Simulation summary

| Formula | Space group | Functional | Color coordinate L* | Colour parameter a* | CIELAB yellow-blue coordinate b* | CIELAB chroma |
|---|---|---|---|---|---|---|
| intermetallic ThZr₂Sn | Cmcm, No. 63 | r²SCAN | 78 | 2 | 1 | 2 |
| intermetallic FeAu₃ | P4/mmm, No. 123 | r²SCAN | 86 | -2 | 15 | 16 |